Calculated properties

crystal	case	functional	remark	result
a-In–Ga–Zn–O with cation ratio In:Ga:Zn = 2:1:1	O atom (bonded to 1 In, 1 Ga and 2 Zn; 2.36 Å from the defect) at an O vacancy (charge 0; the missing O was bonded to 2 In and 2 Zn; nearest metals In at 1.3 Å, In at 1.8 Å, Zn at 2.3 Å, Zn at 2.7 Å and Ga at 3.5 Å)	LAK on r²SCAN geometries	such values missed their lab check; a learned potential made the glass; includes a lasting rearrangement of the glass	quadrupole coupling C_Q of ¹⁷O -3.15 MHz
am-InGaZnO4	O atom (bonded to 1 In, 1 Ga and 2 Zn; 2.47 Å from the defect) at an O vacancy holding one H (charge -1; as H on metal; the missing O was bonded to 3 In and 1 Zn; nearest metals Zn at 1.7 Å, In at 2.0 Å, In at 2.3 Å, In at 2.3 Å and Zn at 3.0 Å)	r2SCAN meta-GGA	such values missed their lab check; a learned potential made the glass; it may ionize in a larger cell; metals trap two of the electrons, and in HSE06 such forms are almost never as stable as charge +1	quadrupole coupling C_Q of ¹⁷O 3.91 MHz; field-gradient asymmetry η 0.32
a-In–Ga–Zn–O with cation ratio In:Ga:Zn = 2:3:1	O atom (of a hydroxyl; neighbours Ga at 1.93 Å (which has 4 O), In at 2.17 Å (6 O); H at 0.986 Å; 0.99 Å from the defect) at interstitial H (charge -1; as a hydroxyl; nearest metals Ga at 2.4 Å, In at 2.6 Å, Ga at 2.6 Å, In at 3.0 Å and Zn at 3.1 Å)	HSE06 on r²SCAN geometries	such values missed their lab check; a learned potential made the glass; metals trap two of the electrons, and in HSE06 such forms are almost never as stable as charge +1	quadrupole coupling C_Q of ¹⁷O 7.03 MHz; field-gradient asymmetry η 0.36
a-In–Ga–Zn–O with cation ratio In:Ga:Zn = 5:1:3	O atom (bonded to 2 In, 1 Ga and 1 Zn at 1.84 to 2.28 Å), defect-free, quenched sample 1	r²SCAN with semicore states	such values missed their lab check; a learned potential made the glass	quadrupole coupling C_Q of ¹⁷O 1.88 MHz